First-principles data

antipolar orthorhombic (Pbca) ZrO2 with Y on 6.25% of the cation sites and compensating vacancies on 1.56% of the O sites, with the dopants filling adjacent cation planes in turn, normal to the polar phase's b axis, Zr30Y2O63 periodic cell, no epitaxial constraint, relaxed lattice by r2SCAN (remark: not checked against measurements) → energy above the polar orthorhombic phase (Pca2_1) -7.3 meV per formula unit
antipolar Pbca ZrO2 co-doped with 6.25% Al and 3.12% Ge on the cation sublattice and charge-compensated by 1.56% vacancies on the O sublattice, cell and ions relaxed to zero stress, single Zr29Al2GeO63 SQS cell by r2SCAN (remark: not checked against measurements; the polar phase is strongly distorted) → energy above the polar orthorhombic phase (Pca2_1) 27.6 meV per formula unit